Simulation summary

a GB in Ru with boundary plane (11-22) was studied in r2SCAN (relaxing), where its γ_GB equals 0.792 J m⁻², its grain boundary expansion equals 0.131 Å and its grain boundary specific resistivity equals 0.3886 fΩ m². a Σ3(112) grain boundary in Cu was studied in DFT (r2SCAN), where its γ_GB equals 0.679 J m⁻², its grain boundary expansion equals 0.130 Å and its grain boundary specific resistivity equals 0.1053 fΩ m². the Mo Σ3(111) grain boundary was studied in PET-MAD (a learned potential), where its γ_GB equals 1.80 J m⁻² and its grain boundary expansion equals 0.205 Å. Within PET-MAD (a learned potential), a Σ11(113) GB in iridium is found to have a γ_GB of 0.455 J m⁻² and a grain boundary expansion of 0.123 Å.